{"formula": "monolayer BiBrTe stacked on monolayer MoS2", "xc": "r2SCAN+rVV10 with HSE06 band edges", "remark": "this method failed a lab check: barrier for holes", "valence band offset ΔEv (positive if lower in BiBrTe) [eV]": -0.356}